Simulation summary

orthorhombic GaMg2AsN4 (space group Pmn21, no. 31), temperature: 300
functional: HSE06 hybrid DFT
lattice thermal conductivity along c at 300 K by the Boltzmann equation in HSE06: 67.67 W/(m K)

rhombohedral In4Y3Ca (space group R-3m, no. 166)
functional: r2SCAN meta-GGA
London penetration depth without defects in r2SCAN, with any correction for spin-orbit coupling: 65 nm
coherence length without defects in r2SCAN, with any correction for spin-orbit coupling: 3137 nm
product of λ and the phonons' mean square energy in r2SCAN, with any correction for spin-orbit coupling: 60 meV²
logarithmic mean energy of the phonons that couple in r2SCAN, with any correction for spin-orbit coupling: 9.6 meV

monoclinic Ca2CuP2O8 (space group C2/m, no. 12)
functional: HSE06 hybrid DFT
remark: relaxed again into space group P-1
highest vibration at Γ, without the longitudinal shift, in HSE06: 1096 cm⁻¹
strength of the strongest infrared line in HSE06: 1773 km/mol per formula unit
strength per volume of all the infrared lines in HSE06: 44.84 km/mol per Å³
share of the strongest infrared line in the strength of all, in HSE06: 23 %

orthorhombic Sc2SiSe (space group Cmcm, no. 63)
functional: r2SCAN+rVV10
bulk modulus: 96 GPa

monoclinic LaPO4 (space group P21/c, no. 14), wavelength: 193, thickness: 1000, diameter: 30, bias: 2, gap: HSE06, bands: hse06
functional: a photodiode's simulation (drift-diffusion, with HSE06's gap and carriers and r2SCAN's spectrum)
remark: for evenly absorbed light, since the calculation absorbs none
photodiode bandwidth: 0.64 GHz
saturation current density: 494.6 A/cm²

orthorhombic Al6Ba5O14 (space group Cmc21, no. 36)
functional: HSE06 hybrid DFT
net magnetic moment: 0.0 μB per atom

sulvanite-type Cu3TaSe4 (space group P-43m)
functional: an optimally tuned hybrid (PBE-based)
tuned share of exact exchange at short range: 28.1 %
spread of the Wannier function that it's tuned on: 2.49 Å²

α-GaAsO4, (01-12) facet
functional: r2SCAN meta-GGA
ionization potential: 8.2 eV